Computed values

vdW-DF-cx run on Sc2RuSn in P4/mmm, (1 1 0) surface plane, 6.8 Å thin film finished: work function = 4.12 eV
GGA-PBEsol run on V4Pd5 in I4/mmm, (0 0 1) surface plane, 7.4 Å thin film finished: work function = 4.51 eV
r2SCAN meta-GGA run on La2Y2Ge2O in I4/mmm, (1 0 0) surface plane, 9.1 Å thin film finished: work function = 3.01 eV
GGA-PBEsol run on TaCo2B4 in Immm, (100) surface, 7.6 Å film finished: work function = 5.24 eV
DFT-LDA run on CaZrP in P4/nmm, (100) surface, 10.3 Å film finished: work function = 3.54 eV
HSE06 hybrid DFT run on Hf4Ru3Ir in I4/mmm, (1 0 0) surface plane, 9.1 Å thin film finished: work function = 4.46 eV
v2-sregTM run on Ni2InSn2, film, in (100) orientation,, t_film ≈ 9 Å, surface ∥ parent {100}_tet, Bi replacing the outermost Sn finished: work function = 4.10 eV
GGA-PBEsol run on Ge9C in Imm2, (1 0 0) surface plane, 5.8 Å thin film finished: work function = 4.68 eV
r²SCAN+rVV10 run on Nb2Co2GaSb in I-42d, (1 1 0) surface plane, 4.1 Å thin film finished: work function = 4.26 eV
r²SCAN+SOC run on Ti6VRh5 in Cmmm, (0 1 0) surface plane, 6.4 Å thin film finished: work function = 4.39 eV
HSE06 hybrid DFT run on WRh5 in Amm2, (010) surface, 6.8 Å film finished: work function = 4.45 eV
HSE06 hybrid DFT run on Ti2Pt3Cu3 in R32, (10-10) surface, 6.1 Å film finished: work function = 4.47 eV
r2SCAN meta-GGA run on V4W5 in C2/m, (0 1 0) surface plane, 6.5 Å thin film finished: work function = 4.90 eV
GGA-PBEsol run on FeRhPd in P4/nmm, (1 1 0) surface plane, 7.6 Å thin film finished: work function = 4.90 eV
WC run on Au5Ag6Ga, (001) film, about 12 Å thick ({110} on the underlying tetragonal axes) finished: work function = 4.51 eV
r2SCAN meta-GGA run on Sc3ZnN in R-3c, (10-10) surface plane, 5.3 Å thin film finished: work function = 3.17 eV
r2SCAN meta-GGA run on Mg3PtPd2Ga3 in P-62m, (10-10) surface plane, 12.0 Å thin film finished: work function = 4.01 eV
r2SCAN meta-GGA run on Zr2Pt2GaSb in I-42d, (1 1 0) surface plane, 6.6 Å thin film finished: work function = 4.02 eV
r2SCAN meta-GGA run on BaZn2Al5 in Immm, (100) surface, 6.3 Å film finished: work function = 3.80 eV
BEEF-vdW run on InSbTe2 in P2_1/m, nanosheet, 1-layer-thick film finished: work function = 4.20 eV
MS-PBEl run on Ti3Sb in I4/mcm, (1 0 1) surface plane, 11.6 Å thin film finished: work function = 3.53 eV
GGA-PBEsol run on AuAg2S2 in I4/mmm, (1 0 1) surface plane, 10.8 Å thin film finished: work function = 5.44 eV
GGA-PBEsol run on WMo2Cr in P4/mmm, (110) surface, 6.5 Å film finished: work function = 4.81 eV
optPBE-vdW run on Au2Cu3In in P-62m, (10-10) surface plane, 17.0 Å thin film finished: work function = 5.01 eV